DFT results

V2WMo (221) (#225) by DFT (r2SCAN) -> work function φ 4.21 eV
Ni3Pt4Al (114) (#139) by DFT (r2SCAN) -> work function φ 4.99 eV
Ti6O (11-21) (#162) by DFT (r2SCAN) -> work function φ 4.01 eV
ScNiCu (103) (#74), spin-unpolarized by DFT (r2SCAN) -> work function φ 3.82 eV
ZrNb (001) (#129) by DFT (r2SCAN) -> work function φ 3.34 eV
Y3ZnN (001) (#62) by DFT (r2SCAN) -> work function φ 2.55 eV
Fe3CoAl4 (110) (#123) by DFT (r2SCAN) -> work function φ 4.64 eV
Zr2Au3Al4 (110) (#64) by DFT (r2SCAN) -> work function φ 4.33 eV
Mn3Co4Ge (105) (#139) by DFT (r2SCAN) -> work function φ 4.18 eV
GdCuSb2 (P4/nmm), (113) surface by DFT (r2SCAN) -> work function φ 4.11 eV
CaYMg6 (112) (#123) by DFT (r2SCAN) -> work function φ 3.63 eV
orthorhombic MnNiGe (210) (#62) by DFT (r2SCAN) -> work function φ 4.76 eV
HfPtZn (010) (#63) by DFT (r2SCAN) -> work function φ 4.38 eV
Hf3Zr2N4 (101) (#12) by DFT (r2SCAN) -> work function φ 2.87 eV
Ti5Si3B (10-10) (#193) by DFT (r2SCAN) -> work function φ 4.64 eV
Fe3InGe2 (10-10) (#191) by DFT (r2SCAN) -> work function φ 4.43 eV